Simulation summary

We ran r²SCAN+U on triclinic MgV4O10 (space group P-1) and found that its valence-band hole effective mass at an angle of 11° to c is 2.3 m_e and its hole effective mass at 11° from the normal to the ac plane is 3.6 m_e. When Rb3VBr7 (space group Cm) is calculated with r²SCAN+U+rVV10, the hole mass 6° off the a-axis is 2.1 m_e, the hole mass along the b-axis is 2.8 m_e and the m* of holes at 6° from the normal to (001) is 7.6 m_e. We ran DFT (r2SCAN) on rhombohedral KLi6TaO6 (space group R-3m) and found that its hole effective mass mh* in the (001) plane is 1.5 m_e and its hole effective mass along c is 4.5 m_e. We ran r²SCAN+rVV10 on tetragonal CuGa2AsTe2 (space group I-4m2) and found that its hole effective mass mh* in the (001) plane is 0.32 m_e and its hole effective mass along c is 0.49 m_e. When orthorhombic Rb2LiPbBr5 (space group Cmc21) is calculated with r²SCAN+rVV10, the hole mass along the b-axis is 0.91 m_e, the mh* along a is 2.0 m_e and the hole effective mass along c is 3.4 m_e. When BiCdSe2Cl (space group C2/m) is calculated with r²SCAN+rVV10, the hole mass along the b-axis is 0.41 m_e, the hole mass 2° off the a-axis is 0.58 m_e and the m* of holes at 2° from the normal to (001) is 3.8 m_e. When tetragonal calcium borohydride (space group P42/m) is calculated with DFT (r2SCAN), the hole effective mass mh* in the (001) plane is 1.1 m_e and the hole effective mass along c is 1.5 m_e. When monoclinic Tl2HfSi2O7 (space group P21/m) is calculated with DFT (r2SCAN), the mh* along a is 1.2 m_e, the hole mass along the b-axis is 1.7 m_e and the hole effective mass mh* normal to the (001) plane is 20 m_e.